Relaxed structures from a DFT study of the etch step *ZnCl + HCl(g) → *ZnCl-Cl + H (on 1 S) (HCl splitting its H-Cl bond; once the site has reacted with 1 HCl) on bare zinc-blende ZnS(110)

They can include metastable forms and reference structures, such as a clean host or a free molecule. Learned potentials proposed many of the starting structures, and made any amorphous part.

A slab (ClHS30Zn30), relaxed in r2SCAN+rVV10 with the first 24 atoms held:
62
Lattice="11.3905 0 0 0 10.7391 0 0 0 25" pbc="T T F"
S 1.898 3.935 6
S 5.695 3.935 6.001
S 9.492 3.935 6
S 1.898 9.304 6
S 5.695 9.304 6.001
S 9.492 9.304 6
Zn 0 5.002 6.551
Zn 3.797 5.002 6.551
Zn 7.594 5.002 6.551
Zn 0 10.372 6.551
Zn 3.797 10.372 6.551
Zn 7.594 10.372 6.551
S 0 1.351 8.039
S 3.797 1.351 8.039
S 7.594 1.351 8.039
Zn 1.899 2.705 7.959
Zn 5.695 2.704 7.959
Zn 9.492 2.705 7.959
S 0 6.721 8.039
S 3.797 6.72 8.039
S 7.594 6.72 8.039
Zn 1.899 8.074 7.959
Zn 5.695 8.073 7.959
Zn 9.492 8.074 7.959
Zn 7.588 0.009 9.944
Zn 11.379 0.006 9.927
S 1.901 3.994 9.941
S 5.702 3.994 9.933
S 9.482 4.006 9.926
Zn 0 5.349 9.923
Zn 3.805 5.351 9.928
Zn 7.585 5.376 9.936
S 1.902 9.4 9.906
S 5.696 9.379 9.921
S 9.49 9.38 9.934
Zn 3.82 0.021 9.968
Zn 1.911 7.986 11.743
S 0.003 1.39 11.803
S 3.81 6.701 11.83
S 7.57 6.745 11.814
S 11.372 6.724 11.812
S 3.809 1.314 11.873
S 7.593 1.332 11.855
Zn 1.958 2.707 11.942
Zn 5.678 2.696 11.914
Zn 9.466 2.719 11.902
Zn 5.664 8.13 11.908
Zn 9.47 8.074 11.893
Zn 3.803 4.974 13.334
Zn 7.579 5.026 13.298
Zn 11.384 4.993 13.292
Zn 11.233 10.455 13.279
Zn 7.576 10.352 13.359
S 1.925 9.494 13.577
S 9.479 3.955 13.849
Zn 4.077 0.125 13.892
S 5.71 3.935 13.865
S 1.882 3.958 13.877
S 5.701 9.27 13.883
S 9.484 9.266 13.896
H 1.732 8.693 14.64
Cl 3.613 1.219 15.688

A slab (Cl2H2S30Zn30), relaxed in r2SCAN+rVV10 with the first 24 atoms held:
64
Lattice="11.3905 0 0 0 10.7391 0 0 0 25" pbc="T T F"
S 1.898 3.935 6
S 5.695 3.935 6.001
S 9.492 3.935 6
S 1.898 9.304 6
S 5.695 9.304 6.001
S 9.492 9.304 6
Zn 0 5.002 6.551
Zn 3.797 5.002 6.551
Zn 7.594 5.002 6.551
Zn 0 10.372 6.551
Zn 3.797 10.372 6.551
Zn 7.594 10.372 6.551
S 0 1.351 8.039
S 3.797 1.351 8.039
S 7.594 1.351 8.039
Zn 1.899 2.705 7.959
Zn 5.695 2.704 7.959
Zn 9.492 2.705 7.959
S 0 6.721 8.039
S 3.797 6.72 8.039
S 7.594 6.72 8.039
Zn 1.899 8.074 7.959
Zn 5.695 8.073 7.959
Zn 9.492 8.074 7.959
Zn 7.594 0.011 9.945
S 1.898 4.002 9.933
S 5.71 3.998 9.933
S 9.478 3.998 9.933
Zn 3.81 5.345 9.919
Zn 11.377 5.347 9.919
Zn 7.594 5.386 9.944
S 1.898 9.402 9.897
S 5.698 9.383 9.927
S 9.49 9.383 9.927
Zn 3.816 0.014 9.956
Zn 11.371 0.014 9.956
Zn 1.899 7.957 11.698
S 0.003 1.35 11.844
S 3.795 1.35 11.844
S 3.825 6.712 11.81
S 11.364 6.712 11.81
S 7.594 6.758 11.823
S 7.594 1.334 11.857
Zn 1.899 2.712 11.92
Zn 5.694 2.7 11.907
Zn 9.494 2.7 11.908
Zn 5.687 8.126 11.912
Zn 9.501 8.125 11.912
Zn 3.814 4.99 13.299
Zn 7.594 5.03 13.292
Zn 11.375 4.99 13.299
Zn 7.594 10.357 13.369
S 1.898 9.444 13.526
Zn 3.946 10.711 13.692
Zn 11.239 10.714 13.694
S 5.711 3.944 13.858
S 9.477 3.944 13.859
S 1.899 3.978 13.859
S 5.691 9.292 13.893
S 9.496 9.292 13.893
H 1.9 8.663 14.621
Cl 0.336 1.134 15.63
H 1.904 1.144 15.584
Cl 3.46 1.133 15.632

A slab (Cl2H2S30Zn30), relaxed in r2SCAN+rVV10 with the first 24 atoms held:
64
Lattice="11.3905 0 0 0 10.7391 0 0 0 25" pbc="T T F"
S 1.898 3.935 6
S 5.695 3.935 6.001
S 9.492 3.935 6
S 1.898 9.304 6
S 5.695 9.304 6.001
S 9.492 9.304 6
Zn 0 5.002 6.551
Zn 3.797 5.002 6.551
Zn 7.594 5.002 6.551
Zn 0 10.372 6.551
Zn 3.797 10.372 6.551
Zn 7.594 10.372 6.551
S 0 1.351 8.039
S 3.797 1.351 8.039
S 7.594 1.351 8.039
Zn 1.899 2.705 7.959
Zn 5.695 2.704 7.959
Zn 9.492 2.705 7.959
S 0 6.721 8.039
S 3.797 6.72 8.039
S 7.594 6.72 8.039
Zn 1.899 8.074 7.959
Zn 5.695 8.073 7.959
Zn 9.492 8.074 7.959
Zn 7.6 0.018 9.947
Zn 11.383 0.019 9.936
S 1.894 3.993 9.938
S 5.705 3.99 9.93
S 9.48 4.001 9.931
Zn 3.801 5.335 9.926
Zn 7.586 5.372 9.938
Zn 11.386 5.351 9.928
S 1.9 9.403 9.905
S 5.699 9.398 9.903
S 9.495 9.384 9.94
Zn 3.81 0.026 9.968
Zn 1.923 7.977 11.731
S 0.016 1.403 11.815
S 3.808 6.685 11.804
S 7.572 6.738 11.823
S 11.378 6.72 11.821
Zn 5.648 8.09 11.824
S 3.801 1.332 11.867
S 7.583 1.328 11.869
Zn 5.663 2.725 11.926
Zn 9.469 2.716 11.911
Zn 9.476 8.062 11.888
Zn 1.975 2.761 11.968
Zn 0.021 4.996 13.321
Zn 7.586 5.009 13.313
Zn 11.218 10.464 13.28
Zn 7.606 10.349 13.361
Zn 3.843 5.181 13.584
S 1.907 9.492 13.568
S 5.657 9.296 13.792
Zn 3.99 0.152 13.868
S 5.717 3.933 13.866
S 1.923 3.995 13.897
S 9.497 3.956 13.853
S 9.485 9.249 13.908
H 1.758 8.694 14.641
H 4.837 7.853 14.835
Cl 4.051 6.897 15.44
Cl 3.653 1.139 15.746

A slab (Cl2H2S30Zn30), relaxed in r2SCAN+rVV10 with the first 24 atoms held:
64
Lattice="11.3905 0 0 0 10.7391 0 0 0 25" pbc="T T F"
S 1.898 3.935 6
S 5.695 3.935 6.001
S 9.492 3.935 6
S 1.898 9.304 6
S 5.695 9.304 6.001
S 9.492 9.304 6
Zn 0 5.002 6.551
Zn 3.797 5.002 6.551
Zn 7.594 5.002 6.551
Zn 0 10.372 6.551
Zn 3.797 10.372 6.551
Zn 7.594 10.372 6.551
S 0 1.351 8.039
S 3.797 1.351 8.039
S 7.594 1.351 8.039
Zn 1.899 2.705 7.959
Zn 5.695 2.704 7.959
Zn 9.492 2.705 7.959
S 0 6.721 8.039
S 3.797 6.72 8.039
S 7.594 6.72 8.039
Zn 1.899 8.074 7.959
Zn 5.695 8.073 7.959
Zn 9.492 8.074 7.959
Zn -0.001 0.019 9.935
Zn 7.594 0.019 9.935
S 1.902 3.973 9.949
S 5.693 3.972 9.949
S 9.493 4.011 9.917
Zn 0.02 5.343 9.923
Zn 3.797 5.321 9.921
Zn 7.575 5.343 9.924
S 1.906 9.417 9.893
S 5.687 9.417 9.893
S 9.492 9.389 9.941
Zn 3.797 0.11 10.03
Zn 1.928 7.993 11.692
Zn 5.665 7.995 11.692
S 0.034 1.409 11.808
S 7.56 1.409 11.808
S 3.797 6.684 11.802
S 7.594 6.709 11.825
S 11.389 6.709 11.825
Zn 9.492 2.733 11.886
Zn 9.492 8.048 11.863
S 3.797 1.185 12.019
Zn 2.081 2.693 11.971
Zn 5.513 2.692 11.971
Zn 0.033 4.959 13.316
Zn 7.56 4.96 13.316
Zn 7.737 10.496 13.272
Zn 11.246 10.496 13.272
Zn 3.797 5.284 13.692
S 1.809 9.299 13.719
S 5.783 9.3 13.72
S 9.491 3.942 13.845
S 1.932 3.968 13.88
S 5.661 3.968 13.879
S 9.492 9.274 13.886
H 1.195 8.324 14.418
H 6.396 8.324 14.419
Zn 3.795 9.177 15.148
Cl 3.797 6.918 15.463
Cl 3.793 10.666 16.658
